Computed values

Task: estimate the rSCAN result for ZrGa₂BaO₆ (space group P4/mmm).
Answer: formation enthalpy -2.5 eV/atom

Task: estimate the MACE-MPA-0 (machine-learned potential) result for Sn₅ZnO₆ (space group Cm).
Answer: formation enthalpy -1.4 eV/atom

Q: What does r2SCAN+rVV10 give for Li4GeSiS6 (space group Cm) (remark: doubtful: it includes the strain energy of another functional's geometry)?
A: The formation enthalpy is -1.2 eV/atom.

Q: What does DFT (PBEsol) give for AlCo₂Y₂As (space group P4mm) (remark: doubtful: it includes the strain energy of another functional's geometry)?
A: The formation enthalpy is -0.6 eV/atom.

Q: What does DFT (PBE) give for In₂LuGe (space group P4/mmm)?
A: The formation enthalpy is -0.3 eV/atom.

Q: What does PBE+rVV10L give for SnGeSe2 (space group Pmc21) (remark: doubtful: it includes the strain energy of another functional's geometry)?
A: The formation enthalpy is -0.3 eV/atom.

Task: estimate the MS2 result for TiWSi4 (space group Amm2) (remark: doubtful: it includes the strain energy of another functional's geometry).
Answer: formation enthalpy -0.1 eV/atom

Q: What does DFT-LDA give for a two-dimensional crystal of ordered AlTe₀.₅Se₀.₂₅S₀.₂₅ (remark: doubtful: it includes the strain energy of another functional's geometry)?
A: The formation enthalpy is -0.5 eV/atom.

Q: What does PET-OMAD-S (machine-learned potential) give for ordered Cd₀.₅Hg₀.₅S₀.₅Te₀.₅ (space group R3m)?
A: The formation enthalpy is -0.3 eV/atom.

Q: What does WC give for Hg₃Mg₃S₄Se₂ (space group Cm)?
A: The formation enthalpy is -0.9 eV/atom.

Task: estimate the DFT (PBEsol) result for CoFeB₂ (space group Pmc2₁).
Answer: formation enthalpy -0.4 eV/atom

Task: estimate the DFT (PBE) result for HfGeSi₂O₈ (space group C2) (remark: doubtful: it includes the strain energy of another functional's geometry).
Answer: formation enthalpy -2.6 eV/atom